Ac2Ge3 in I-42d | r²SCAN | shear modulus: 31 GPa | Young's modulus: 80 GPa
Fe$_{14}$CoGe in #65 | r²SCAN | volume: 11.8 Å³ per atom